| Formula | Symmetry | System | Method | Remark | Result |
|---|---|---|---|---|---|
| cubic NiCu₇ | Fm3̄m | dilute Sn impurity | DFT (r2SCAN) | it replaces Cu | ΔH_soln (at solute saturation) 0.77 eV; solute relaxation volume 9.9 Å³ per solute atom |
| tetragonal BaNb₄O₆ | P4/mmm | dilute Al impurity | DFT (r2SCAN) | it replaces Nb | ΔH_soln (at solute saturation) 1.43 eV; solute relaxation volume -6.0 Å³ per solute atom |
| tetragonal Nb₅GaSn₂ | I4/mcm | dilute Ru impurity | DFT (r2SCAN) | it replaces Nb | ΔH_soln (at solute saturation) 0.78 eV; solute relaxation volume -4.9 Å³ per solute atom |
| La2Zn6Ge3 | P-62m | dilute P solute | DFT (r2SCAN) | it replaces Ge | ΔH_soln (at solute saturation) 0.77 eV; solute relaxation volume -3.4 Å³ per solute atom |
| tetragonal La₉Ru₄In₅ | I4/mmm | dilute Sc impurity | DFT (r2SCAN) | it replaces La | ΔH_soln (at solute saturation) 0.82 eV; solute relaxation volume -9.4 Å³ per solute atom |
| tetragonal Zr₃Ge | P4₂/n | dilute Ti impurity | DFT (r2SCAN) | it replaces Zr | ΔH_soln (at solute saturation) 0.27 eV; solute relaxation volume -4.6 Å³ per solute atom; solute magnetic moment 0.8 μ_B |
| L12 Ni₃Pt | - | dilute Al impurity | DFT (r2SCAN) | it replaces Ni | ΔH_soln (at solute saturation) 0.28 eV; solute relaxation volume 2.2 Å³ per solute atom |
| monoclinic V₅Se₄ | C2/m | dilute Ni impurity | DFT (r2SCAN) | it replaces V | ΔH_soln (at solute saturation) 1.65 eV; solute relaxation volume -3.8 Å³ per solute atom; solute magnetic moment 0.8 μ_B |
| tetragonal AlTiN₂ | P4/mmm | dilute Pd impurity | DFT (r2SCAN) | it replaces Al | ΔH_soln (at solute saturation) 0.74 eV; solute relaxation volume 7.2 Å³ per solute atom |
| alpha-Ta₅Si₃ | - | dilute As impurity | DFT (r2SCAN) | it replaces Si | ΔH_soln (at solute saturation) 0.34 eV; solute relaxation volume 1.1 Å³ per solute atom |
| hexagonal Mn₃Ge | P6₃/mmc | dilute P impurity | DFT (r2SCAN) | it replaces Ge | ΔH_soln (at solute saturation) 1.07 eV; solute relaxation volume -3.3 Å³ per solute atom |
| hexagonal CaPt₂ | P6₃/mmc | dilute Ga impurity | DFT (r2SCAN) | it replaces Pt | ΔH_soln (at solute saturation) 0.24 eV; solute relaxation volume -0.3 Å³ per solute atom |